Q: What does revTPSS give for Pb substituting for Bi (site 3 of 4) in a sheet of SnGeBi4Se8 (25% Pb) (remark: doubtful)?
A: The electron work function is 5.5 eV.

Task: estimate the rVV10 result for a rock-salt LaTe(110) slab (No. 225) (slab thickness = 11.3 Å).
Answer: electron work function 3.0 eV

Task: estimate the DFT (r2SCAN) result for a WGeSi(100) slab (No. 107) (slab thickness = 9.8 Å).
Answer: electron work function 4.9 eV

Task: estimate the DFT (LDA) result for an AlRe2B2(110) slab (No. 65) (slab thickness = 8.8 Å).
Answer: electron work function 5.1 eV

Task: estimate the RPBE result for a L10 PdFe(110) slab (No. 123) (slab thickness = 9.4 Å).
Answer: electron work function 4.4 eV

Q: What does DFT-PBE give for the (11-20) surface of HfMoN2 (P-6m2) (9.0 Å film)?
A: The electron work function is 3.9 eV.

Task: estimate the DFT (r2SCAN) result for a SnGaTe2(110) slab (No. 123) (slab thickness = 9.1 Å).
Answer: electron work function 4.7 eV

Task: estimate the DFT (r2SCAN) result for an ordered ThSi0.5Ge0.5(010) slab (No. 26) (slab thickness = 11.7 Å).
Answer: electron work function 3.3 eV

Task: estimate the WC result for a NbTi3CN3(010) slab (No. 8) (slab thickness = 4.5 Å).
Answer: electron work function 3.3 eV

Q: What does rev-vdW-DF2 give for a sheet of PtNiS2 (R3m) (1 layer) (remark: doubtful)?
A: The electron work function is 5.4 eV.

Q: What does DFT (LDA) give for a CuRbBr3(010) slab (No. 60) (slab thickness = 18.3 Å) (remark: not the ground state; doubtful)?
A: The electron work function is 5.1 eV.

Q: What does PBE+rVV10L give for a two-dimensional crystal of WTaS4 (No. 12) (2 monolayers)?
A: The electron work function is 5.9 eV.

Q: What does DFT-PBE give for the (100) surface plane of anduoite (RuAs2) (slab thickness = 11.0 Å)?
A: The electron work function is 4.8 eV.

Q: What does DFT-PBE give for a Mo3V(010) slab (No. 65) (slab thickness = 4.4 Å)?
A: The electron work function is 4.2 eV.

Q: What does DFT-PBE give for an AgAs2(001) slab (No. 58) (slab thickness = 9.1 Å)?
A: The electron work function is 4.2 eV.

Q: What does DFT (r2SCAN) give for an AlLaGe(110) slab (No. 109) (slab thickness = 7.6 Å)?
A: The electron work function is 3.6 eV.